Simulation summary

LDA predicts that a neutral Ge-site vacancy in rhombohedral SnGe3Si2N8 (R3m, no. 160) (28-atom cell, from the pure elements) (remark: doubtful: it includes the strain energy of another functional's geometry) has a defect formation enthalpy ΔHf of 7.8 eV.